Simulation summary

- InGaZnO4 (amorphous), O atom (bonded to 1 Ga and 2 Zn; 2.69 Å from the defect) at interstitial H (charge -1; as a hydroxyl; nearest metals Zn at 2.6 Å, Zn at 2.7 Å, In at 2.7 Å, In at 2.9 Å and Zn at 3.4 Å): DFT (r2SCAN) (remark: not checked against measurements; a learned potential made the glass; it may ionize in a larger cell; metals trap two of the electrons, and in HSE06 such forms are almost never as stable as charge +1; without the cell's charged background, about 0.2 eV higher per unit of positive charge; with the core hole its sign may differ) initial-state O 1s binding-energy shift (relative to its element's mean in the defect-free film) 0.36 eV, initial-state O 1s binding-energy shift (relative to the same atom without the defect) -0.07 eV